[HSE06 hybrid DFT] RbGdHf2O6 (No. 36): theoretical band gap = 5.95 eV